First-principles data

Within rVV10, Y2CBr2 (R-3m) is found to have a lowest Γ-point phonon frequency excluding acoustic modes (imaginary reported as negative) of 76.50 cm^-1. Within SG4, LaSn (Cmcm) is found to have a lowest Γ-point phonon frequency excluding acoustic modes (imaginary reported as negative) of 72.99 cm^-1.